Calculated properties

formula  symmetry  method  remark  magnetic moment [μB/atom]
Ga1 Ni2 V1  Fm-3m  r2SCAN+D3  -  0.00
Li3NiCoMnO6  C2  PBE0  in its own antiferromagnetic order  0.00
Ni31Si12  P321  optB88-vdW  -  0.00
B19 TiPt  -  r2SCAN0  -  0.02
Eu1 Ir2 Si2  I4/mmm  vdW-DF2  -  1.37
C-type gadolinium oxide  -  r2SCAN+rVV10  -  0.00
PbO-type iron telluride  -  optB86b-vdW  in its own antiferromagnetic order  0.00
BaSm2CuO5  Pnma  r2SCAN+D4  in its own antiferromagnetic order; 4f moments left out  0.00